Sr2In3Bi2 (C2/m) by N12 → DOS within ~0.2 eV of EF 0.498 states/eV per atom
L21 YCu2In, (1 1 0) facet, 6.9 Å slab by HISS → DOS within ~0.2 eV of EF 0.415 states/eV per atom
HfNb2C3 (P-3m1), (10-10) surface, 8.3 Å film by MS-PBEl → DOS within ~0.2 eV of EF 0.348 states/eV per atom
AgSn5 (Cmmm), (0 1 0) facet, 14.7 Å slab by WC (remark: doubtful) → DOS within ~0.2 eV of EF 0.458 states/eV per atom
Ba2Pt4InSn (P-3m1), (10-10) surface, 12.0 Å film by TM → DOS within ~0.2 eV of EF 0.588 states/eV per atom
Pt2Cu, (0001)-cut slab, ca. 13 Å thick by DFT-HSE06 → DOS within ~0.2 eV of EF 0.594 states/eV per atom
Ir5ZnAl4 (P4/mmm), (101) surface, 11.7 Å film by GAM → DOS within ~0.2 eV of EF 0.344 states/eV per atom
TaW2B4 (Immm), (0 1 0) facet, 8.0 Å slab by DFT-r2SCAN → DOS within ~0.2 eV of EF 0.416 states/eV per atom
V2IrC (P63/mmc), (11-20) facet, 7.1 Å slab by v2-sregTM → DOS within ~0.2 eV of EF 0.782 states/eV per atom
Ba3Pd2Ga2 (Immm), (1 0 0) facet, 4.3 Å slab by WC → DOS within ~0.2 eV of EF 0.737 states/eV per atom
Ti3MoC4 (C2/m), (0 1 0) facet, 7.6 Å slab by DFT-r2SCAN → DOS within ~0.2 eV of EF 0.346 states/eV per atom
BaMgAl2Si (Imm2), (0 1 0) facet, 9.2 Å slab by DFT-r2SCAN (remark: doubtful) → DOS within ~0.2 eV of EF 0.569 states/eV per atom
Sr2CaAg6 (P6/mmm), (10-10) facet, 21.2 Å slab by DFT-PBEsol → DOS within ~0.2 eV of EF 0.348 states/eV per atom
MgSc6Ir5 (Immm), (0 0 1) facet, 20.6 Å slab by DFT-r2SCAN → DOS within ~0.2 eV of EF 0.521 states/eV per atom
RhAu2Zn3 (P4/mmm), (110) surface, 4.3 Å film by DFT-PBEsol (remark: doubtful) → DOS within ~0.2 eV of EF 0.608 states/eV per atom
FeRh5Ga4 (P4/mmm), (110) surface, 6.3 Å film by r2SCAN+rVV10 → DOS within ~0.2 eV of EF 0.492 states/eV per atom, electron spin polarization in an energy window around EF -20.74 %, largest single-site spin moment (m_max) 3.519 Bohr magnetons
SrNi4In2 (I4/mcm), (1 0 1) facet, 8.3 Å slab by DFT-PBEsol → DOS within ~0.2 eV of EF 0.847 states/eV per atom
RuCu, (11-20)-cut slab, thickness ≈ 8 Å, Ir substituted for the outermost Ru by DFT-PBEsol → DOS within ~0.2 eV of EF 1.219 states/eV per atom
Y2CuGa, (110)-cut slab, thickness ≈ 7 Å, Au substituted for the outermost Ga by DFT-HSE06 → DOS within ~0.2 eV of EF 0.598 states/eV per atom
Ti4W (P21/m), (001) surface, 20.7 Å film by HSE12s → DOS within ~0.2 eV of EF 0.832 states/eV per atom
Ba3Ga4Si2 (C2/m) by DFT (LDA) → DOS within ~0.2 eV of EF 0.502 states/eV per atom
NiHfAs2, (001)-cut slab, thickness: approx. 13 Å, indexing: ordered cell, substitution: Bi for outermost As by DFT-r2SCAN → DOS within ~0.2 eV of EF 0.383 states/eV per atom
TiNiZnIn (F-43m) by DFT-PBEsol → DOS within ~0.2 eV of EF 0.527 states/eV per atom, average Fermi velocity 3.843 10⁵ m/s
Pd2Au2Cu (C2/m), (1 1 0) facet, 3.5 Å slab by optB88-vdW → DOS within ~0.2 eV of EF 0.666 states/eV per atom